DFT results

Ba3MgSn2 (Ibam) by r²SCAN -> E_f -0.7 eV atom⁻¹